Simulation summary

Pt (Fm-3m), Si substituting for Pt, 1 in 27 by r2SCAN meta-GGA -> density of states within about 0.4 eV of the Fermi level 1.278 states/eV per atom
SrMg5Te2Se4 (C2) by PET-OMAD-S+D3(BJ) (machine-learned potential) -> volume 23 Å³ per atom
Ta5BGe3 (P63/mcm), neutral C interstitial, 36-atom cell by r2SCAN meta-GGA -> density of states within about 0.4 eV of the Fermi level 0.386 states/eV per atom
GeSb₂Te₄ (R3m), two-dimensional (2D) nanosheet, 1L by r2SCAN+rVV10 (remark: doubtful) -> electron affinity 4.7 eV
Fe₃Al₂Si₃ (P-1), antimony-on-silicon substitution (SbSi) (6-fold site), site fraction 1/12 by AM05 -> net spin moment of the cell 0.987 μB, largest spin moment on one atom 0.341 μB
Mo₆Ni₇ (R-3m), (10-11) surface, slab thickness = 8.0 Å by DFT-LDA -> calculated band gap 0.0 eV
Cd₇ZnS₈ (Imm2), neutral sulfur-site vacancy (VS) (next to 5 Cd and 1 Zn), 32 atoms per supercell by revM11 -> calculated widest gap near the Fermi level 5.341 eV, calculated gap between filled and empty levels 5.341 eV
VZrCN (R-3m) by MACE-MPA-0 (machine-learned potential) -> shear modulus (Hill average) 91.24 GPa, Young's modulus (Hill average) 243.9 GPa, elastic constant C11 404.9 GPa, elastic constant C12 165.9 GPa, elastic constant C13 174.8 GPa, elastic constant C33 397.9 GPa